formula & symmetry & method & remark & net magnetic moment [μB per atom] \\
\hline
Ba2AgTaO5 & R3 & r2SCAN & - & 0.00 \\
CaMnAl2O6 & P3112 & r2SCAN+U & - & 0.00 \\
Co1 Ti1 W2 & Fm$\bar{3}$m, cubic & PBEsol & the magnetic order is undecided & 0.00 \\
Cu3 O6 Y1 & C2/m, monoclinic & r2SCAN & - & 0.00 \\
PtRh2Se5 & C2/c & r2SCAN+rVV10 & - & 0.00 \\
Ga1 Mo3 N5 & P1, triclinic & r2SCAN & - & 0.00 \\
Cr3 Cs2 H12 K1 & Pmna, orthorhombic & r2SCAN & the magnetic order is undecided & 0.17 \\
As1 Fe24 S20 Se3 & Cmm2, orthorhombic & r2SCAN & - & 0.00 \\